## Mn$_5$O$_8$ (C2/m), neutral V$_{\mathrm{Mn}}$ center
r²SCANh results
change of the net moment by a vacancy: 3 μB